Calculated properties

Compound  Symmetry  System  Functional  Result  lab value
aluminum arsenide  P42/mnm  -  PBEsol  lowest ω_opt(Γ) (< 0 if imaginary) 26.16 1/cm  -
germanium disulfide  I-42d  +2.4% strain along [110], no Poisson relaxation  r2SCAN  computed band gap 3.0 eV  unstrained GeS2 (phase not stated): band gap 3.4 eV